DFT results

* Cr1 Mo3 Rh4 in I4/mmm: r²SCAN with spin–orbit coupling orbital moment per Cr atom (M ∥ c) -0.011 Bohr magnetons, orbital magnetic moment of chromium with spins along [110] -0.001 Bohr magnetons
* Al1 Li1 O6 Si2 in C2/c, at 300 kelvin: DFT (r2SCAN) 4ph percentage of the scattering rate of heat-carrying modes 18
* Sr3CaGa in P42/mnm: DFT (r2SCAN) principal EFG component Vzz at the Ca site 1.88 ×10²¹ V/m², EFG asymmetry (Ca) 0.93, Ca quadrupolar coupling constant CQ (absolute value) 1.86 MHz, highest NQR transition frequency for Ca 0.361 MHz, principal EFG component Vzz at the Ga site 3.35 ×10²¹ V/m², EFG asymmetry (Ga) 0.58
* barium nitride hydride in R-3m, native nitrogen interstitial: r²SCAN with HSE06 band edges (remark: further charges may be stable) charge-state transition level (-1/+1) referenced to the VBM 1.02 eV, charge-state transition level (-1/+1) under the CBM 0.96 eV
* R3m RbIO3(11-20) on Fm-3m PbSe(110): r²SCAN+rVV10 with HSE06 band edges (remark: this method missed its lab check) CBO (film − the substrate) 0.56 eV
* NbN contact to AlN (10-10): DFT (r2SCAN) areal energy density of the interface 1.29 J/m2
* Au1 Ga1 Ni4 in C2/m, 197Au Mössbauer spectrum: DFT (r2SCAN) Au Mössbauer ΔEQ 1.05 mm/s, principal EFG component Vzz at the Au site 9.89 ×10²¹ V/m², EFG asymmetry (Au) 0.02
* Co4 Ge1 Ni15 in P4/mmm: DFT (r2SCAN) avg. Bader charge (Co) 0.24 e, avg. Bader charge (Ni) -0.08 e, avg. Bader charge (Ge) 0.17 e